Computed values

Ag2BaGeSSe3 (Cm) by r²SCAN+rVV10 shifted to the HSE06 gap => long-wavelength limit of the optical refractive index n∞ 2.59, optical permittivity ε_opt 6.69, refractive index at a wavelength of 589 nm 2.85, birefringence Δn at long wavelengths 0.242, birefringence (λ = 589 nm) 0.317, optical absorption edge at 1 μm⁻¹ (direct transitions only) 2.33 eV
CaF8HfLi2 (I-4) by r²SCAN shifted to the HSE06 gap => long-wavelength limit of the optical refractive index n∞ 1.48, optical permittivity ε_opt 2.21, refractive index at a wavelength of 589 nm 1.49, birefringence Δn at long wavelengths 0.008, birefringence (λ = 589 nm) 0.009, Abbe value 110